Calculated properties

Ir(CH2CHCH2)(CO)2(a) → Ir(CH2CHCH2)(CO)(a) + CO(a) on the iridium (111) surface
functional: optB88-vdW//rev-vdW-DF2
remark: this method puts whole depositions too far uphill
ΔE_rxn (species adsorbed separately): -0.31 eV

dissociation step *CNH2 → *NH2 + *C on the (110) facet of W
functional: r2SCAN+rVV10//rev-vdW-DF2
remark: not checked against measurements
ΔE_rxn (species adsorbed separately): -0.98 eV

cyclo[CCCH2CH2CH(O)CH]* → CCH2CH2CH(O)CHC* on Ru(0001)
functional: optB88-vdW//rev-vdW-DF2
remark: not checked against measurements
ΔE_rxn (species adsorbed separately): -0.94 eV

CH2C(CH2)NH2_ads → CH2C(CH2)NH_ads + H_ads on silicon-terminated CoSi2(111)
functional: rev-vdW-DF2
remark: not checked against measurements
ΔE_rxn (species adsorbed separately): -0.13 eV

surface reaction CHNH2_ads → CNH2_ads + H_ads on single-crystal Mo(321)
functional: rev-vdW-DF2
remark: not checked against measurements
ΔE_rxn (species adsorbed separately): -0.78 eV

reaction Sc(acac)2* + H* → Sc(acac)* + Hacac* on Al/Sc-terminated Al3Sc(111), Hacac: acetylacetone (enol), acac: acetylacetonate
functional: optB88-vdW//rev-vdW-DF2
remark: this method puts whole depositions too far uphill
ΔE_rxn (species adsorbed separately): 1.87 eV

the reaction Ta(CH3)Br4* + H* → TaBr4* + CH4* on Al-terminated Al3Ta(110)
functional: RPBE//rev-vdW-DF2
remark: this method puts whole depositions too far uphill
ΔE_rxn (species adsorbed separately): -1.66 eV

RhF6* + AlH2* -> RhF5* + AlH2F* on Al/Rh-terminated RhAl (110)
functional: r2SCAN+rVV10//rev-vdW-DF2
remark: this method puts whole depositions too far uphill
ΔE_rxn (species adsorbed separately): -4.84 eV